Simulation summary

| formula | space group | case | functional | remark | result |
|---|---|---|---|---|---|
| gas-phase reaction CoCp(CO) + SiF(OH)(OSiH3)2 → CoH(OSiF(OSiH3)2)Cp(CO) | - | second reactant: a molecular model of a silanol beside a fluoride; surface modeled: silica | PW6B95-D3(BJ)//ωB97X-D3(BJ) | not checked against measurements | ΔH‡(298 K) relative to separated reactants on the triplet surface 107.1 kJ/mol |
| Ti(CH3)(NH2)Cp2 adsorbed on N/Ti-terminated TiN(100) | - | - | RPBE//rev-vdW-DF2 | the same calculation in rev-vdW-DF2 missed its lab check | formation energy referenced to solid Ti and gas-phase CH4, NH3 and H2 12.40 eV |
| bare Ru(0001) | - | reaction Ru(tmm)(CO)3 → Ru(tmm)(CO)2* + CO* (Ru(tmm)(CO)3 = tricarbonyl(trimethylenemethane)ruthenium) at a full inhibitor layer of 1-hexyne (bound by BuCCH → C6H9* + ½ H2; 6.3 per nm²), less one molecule per cell,, 1.57 nm² cell, gas at 10 Pa | transition-state theory on r2SCAN+rVV10 | not checked against measurements; from a constrained structure, not a true saddle; other bonds change too; the final products' energy is unknown; the top may be a constrained point on the way into the layer; with estimated vibrations | log10 of the site-normalised net rate (s⁻¹) at 150 °C, parallel reactions not considered -36.0; log10 of the site-normalised net rate (s⁻¹) at 250 °C, parallel reactions not considered -29.3; log10 of the site-normalised net rate (s⁻¹) at 350 °C, parallel reactions not considered -24.8 |
| a single Cu adatom on Cu(100) under 3% of biaxial compression | - | - | transition-state theory on r2SCAN+rVV10 | not checked against measurements | Γ_hop per path in the easiest direction at 25 °C 2600 s⁻¹; Γ_hop per path in the easiest direction at 100 °C 180000 s⁻¹; Γ_hop per path in the easiest direction at 250 °C 2.2e+07 s⁻¹; Γ_hop per path in the easiest direction at 400 °C 3.1e+08 s⁻¹ |
| bare AlN(10-10) | - | O atom (in C3H7O; bonded to C, and to Al of the surface) of reacted iPrOH (split into C3H7O (on Al) and H (on N)), coverage 1.08 per nm² | HSE06 ΔSCF on r2SCAN+rVV10 geometries | not checked against measurements; other products may be lower | core-level O 1s binding-energy shift (relative to O bonded to H and C in gaseous iPrOH) -3.16 eV |
| gas-phase conversion of Zn(C2H5)2 to Zn(C2H5)(HCOO) via protonolysis by HCOOH with release of C2H6 | - | - | CCSD(T)//ωB97X-D3(BJ) | - | ΔrH(298 K) -137.7 kJ/mol |
| zinc-blende Si0.5Ge0.5 | #216 | F_i–V_Ge pair, an ordered alloy, charge -2, spin 1/2, about Cs symmetry, nucleus: Si with 4 Ge at 2.41 to 2.45 Å, 2.45 Å from the atom with the most spin, mean of 2 alike | PBEsol on HSE06 geometries | - | Voronoi spin population of the atom 0.050 electrons |
| bare bixbyite-type Y2O3(111) | - | reaction YCl3* + PMe3(g) → YCl3(PMe3)* at a top Y atom (originally bonded to 5 O), cell area 1.94 nm² | ωB97M-V//r2SCAN+rVV10 | not checked against measurements; a state may be metastable | reaction energy of the ligand's uptake -1.02 eV |
| SiMe3(OH) adsorbed on Si(100)-(2×1), with one H on each dimer atom | - | not dissociated, surface concentration 0.85E14 cm-2 | r2SCAN+rVV10 | - | net QTAIM charge of the adsorbate -0.03 e; vacuum-level change caused by the adsorbate -0.24 eV |
| reaction SiH3CH3* → SiH2CH3* + H* on Si-terminated ZrSi2(021) (axes c < a < b) | - | - | rev-vdW-DF2 | not checked against measurements | ΔrE for separately adsorbed species -1.34 eV |
| bare W(110) slab | - | reaction [C4H10O3P]H* + Hf(NEtMe)4 → [C4H10O3P]Hf(NEtMe)3* + HNEtMe (Hf(NEtMe)4 = tetrakis(ethylmethylamido)hafnium) at a full inhibitor layer of butylphosphonic acid (bound by BuPO3H2 → PC4H10O3* + ½ H2; 5.4 per nm²), less one molecule per cell,, supercell area of 1.48 nm² | r2SCAN+rVV10 | not checked against measurements; a chelated product may be lower; a product has no bond to the surface, and might desorb; the reference layer relaxed to a lower form | ΔE_rxn (separated reactants → adsorbed products) 0.23 eV |
| a-In-Ga-O (cation ratio In:Ga = 1:1) | - | O atom (bonded to 2 In and 2 Ga at 1.89 to 2.15 Å), pristine, quenched model 2 | r2SCAN | such values missed their lab check; a learned potential made the glass | ¹⁷O QCC (C_Q) 1.43 MHz; asymmetry ηQ of the quadrupole coupling tensor 0.51 |
| gaseous Si(NH2)(OMe) | - | name: amido(methoxo)silicon | CCSD(T)//ωB97X-D3(BJ) | not checked against measurements | vertical ionisation energy (VIE) 8.95 eV; first adiabatic ionization energy 8.39 eV |
| Pca2₁ ZrO2 with 3.12% Ba on cation sites, compensated by vacancies on 1.56% of O sites | - | in-plane cell vectors of the polar phase's (001) plane scaled by +2% biaxial strain, own orientation of lowest energy, one special quasi-random Zr31BaO63 cell | r2SCAN+rVV10 | not checked against measurements | minimum pseudocubic lattice parameter 5.010 Å; intermediate edge length of the pseudocubic cell 5.164 Å; length of the longest pseudocubic cell edge 5.397 Å |
| amorphous In-Zn oxide (In:Zn = 1:1) | - | O atom (bonded to 3 In; 3.63 Å from the defect) at an O vacancy holding one H (charge +1; as H on metal; the missing O was bonded to 4 In; nearest metals In at 2.1 Å, In at 2.1 Å, In at 2.4 Å, In at 2.5 Å and In at 3.6 Å) | r2SCAN | not checked against measurements; a learned potential made the glass; without the cell's charged background, about 0.2 eV higher per unit of positive charge; with the core hole its sign may differ | initial-state chemical shift of the O 1s binding energy from its mean in the defect-free film -0.34 eV; initial-state ΔBE(O 1s) vs. the same atom without the defect 0.09 eV |
| amorphous InGaZnO4 generated with a cooling rate of 3 K/ps | - | O atom (bonded to 1 In and 2 Ga; 2.86 Å from the defect) at an O vacancy holding two H (charge 0; as two H on metals; the missing O was bonded to 1 In, 1 Ga and 1 Zn; nearest metals Zn at 2.1 Å, In at 2.1 Å, Zn at 2.7 Å, Ga at 3.0 Å and Ga at 3.1 Å) | HSE06 on r2SCAN geometries | such values missed their lab check; a learned potential made the glass; the sign means little, as η is near 1 | ¹⁷O QCC (C_Q) 3.69 MHz |
| the reaction MoO2Br2* → MoO2Br* + Br* on Mo(110) precovered with 7.1 CH3 per nm² | - | 1.12 nm² cell | harmonic transition-state theory on optB88-vdW//rev-vdW-DF2 | the same calculation in rev-vdW-DF2 missed its lab check on clean surfaces' barriers; only an estimate, as no saddle converged; may be too fast, as any rise to the separated fragments isn't counted | log10 of the rate constant of the forward reaction in s⁻¹ at 200 °C 6.8; log10 of the rate constant of the forward reaction in s⁻¹ at 300 °C 7.8; log10 of the rate constant of the forward reaction in s⁻¹ at 400 °C 8.5; decadic logarithm of the reactive sticking coefficient at 300 °C in the absence of blocking by the layer 0.0 |
| β-Si3N4 | P63/m | Bi on Si's site, net spin 1 μB at charge 0 and 0 μB at charge -1, in a metastable form at charge 0 | DD-r2SCAN | it has rearranged away from the named sites; one charge is never the lowest (negative U); such values missed their lab check | ΔE_rel at q = 0, initial geometry q = -1 0.95 eV; mean number of phonons emitted (Huang–Rhys factor) on relaxing in charge state 0 from the charge -1 geometry 13; effective phonon energy at charge 0, 0/-1 configuration coordinate 67 meV; ΔE_rel at q = -1, initial geometry q = 0 1.01 eV; mean number of phonons emitted (Huang–Rhys factor) on relaxing in charge state -1 from the charge 0 geometry 12; effective phonon energy at charge -1, 0/-1 configuration coordinate 75 meV |
| CH3CCHC adsorbed on the (010) surface of NiSi with mixed Ni/Si termination (lattice parameters b < a < c) | - | - | rev-vdW-DF2 | - | shortest adsorbate-to-substrate C–Si bond distance 1.88 Å; shortest adsorbate-to-substrate C–Ni bond distance 2.10 Å; longest carbon-carbon bond length in the adsorbate 1.51 Å; intramolecular C–H bond length of the adsorbed species 1.10 Å |
| F atom elimination from MoOF2 upon gas-phase electron capture to leave the MoOF⁻ anion | - | - | CCSD(T)//ωB97X-D3(BJ) | not checked against measurements; some of this molecule's thresholds have a large triples correction | thermochemical onset at 0 K 4.14 eV |
| tetragonal ZrO2 | - | C_i center | HSE06 | a lower state may be missing; the host's gap may be too narrow; this method missed its lab check | ε(+4/+2) − Ev 3.75 eV; Ec − ε(+4/+2) 1.99 eV; ε(+2/0) − Ev 4.04 eV; Ec − ε(+2/0) 1.70 eV |
| atomic N adsorbed on bare Cu2O(111) | - | coverage 0.81 per nm² | ωB97M-V//r2SCAN+rVV10 | not checked against measurements; distant slab atoms move, so it may depend on the cell's size; the surface is metastable, as it has a lower form | binding energy to the surface (negative if bound) -1.31 eV; adsorption energy per half N2 molecule consumed, free N2 as reference 3.70 eV |
| gas-phase DI channel e⁻ + HfOCl → 2e⁻ + HfO⁺ + Cl | - | - | ωB97M-V//ωB97X-D3(BJ) | not checked against measurements | thermochemical onset at 0 K 12.16 eV |
| the reaction CHC* → C2* + H* on Si-terminated hexagonal MoSi2(10-11) | - | - | harmonic transition-state theory on optB88-vdW//rev-vdW-DF2 | the same calculation in rev-vdW-DF2 missed its lab check on barriers; the barrier may be too low, as DFT didn't follow the whole path | log10 of the rate constant of the forward reaction in s⁻¹ at 200 °C -3.8; log10 of the rate constant of the forward reaction in s⁻¹ at 300 °C -0.8; log10 of the rate constant of the forward reaction in s⁻¹ at 400 °C 1.4; 300 °C reverse rate constant per site at unit coverages, log10(k/s⁻¹) 6.6 |